Computed values

Within r2SCAN+rVV10, Mo3VS8 (P-6m2) is found to have a mean density of states in a window of roughly ±0.4 eV centred on E_F of 0.098 states/eV per atom, a spin polarization around the Fermi energy of -39.04 % and a max. atomic spin moment m_s of 0.969 μB.
Within RPBE, hexagonal Ti2MoAlC2 (P63mc, #186) is found to have a mean density of states in a window of roughly ±0.4 eV centred on E_F of 0.366 states/eV per atom.
Within DFT-LDA, Hf2ZrVSe8 (P-3m1) is found to have a mean density of states in a window of roughly ±0.4 eV centred on E_F of 0.355 states/eV per atom, a spin polarization around the Fermi energy of 44.08 % and a max. atomic spin moment m_s of 1.177 μB.
C14 TiZn2 (P63/mmc) (+1.5% biaxial strain in the (0001) plane) was studied in BLYP (remark: doubtful), where its mean density of states in a window of roughly ±0.4 eV centred on E_F equals 1.162 states/eV per atom.
monoclinic Ru4PdNi3Si4 (Pm, #6) (-0.5% uniaxial strain along [010]) was studied in r2SCAN meta-GGA, where its mean density of states in a window of roughly ±0.4 eV centred on E_F equals 0.671 states/eV per atom, its ΔE vs. the undeformed cell equals 0.275 meV/atom and its axial stress under uniaxial loading (tensile positive) equals -1.313 GPa.
hexagonal ScBN2 (P-62m, #189) was studied in DFT-LDA, where its mean density of states in a window of roughly ±0.4 eV centred on E_F equals 0.111 states/eV per atom.
orthorhombic FeSe (Cmme, #67) was studied in DFT-LDA, where its mean density of states in a window of roughly ±0.4 eV centred on E_F equals 0.713 states/eV per atom and its max. atomic spin moment m_s equals 1.143 μB.
Within DFT (PBE), trigonal Zr3Mn8Si (P3m1, #156) (no spin) is found to have a mean density of states in a window of roughly ±0.4 eV centred on E_F of 1.212 states/eV per atom.